Calculations on LiCu3Fe4O12 (Im-3) with DFT (r2SCAN) yield a net magnetic moment of 0.6 μB/atom.